Simulation summary

diamond-cubic Ge (Fd-3m, #227), point defect Ru(Ge), charge state q = 0 / DFT-PBEsol (remark: from a small supercell, whose images affect the defect strongly; the host's gap nearly or wholly closes in this functional; sensitive to a small gap between the defect's levels) / spring constant along the Ru–Ge axis for each of the 4 nearest Ge atoms: 9.8 eV/Å²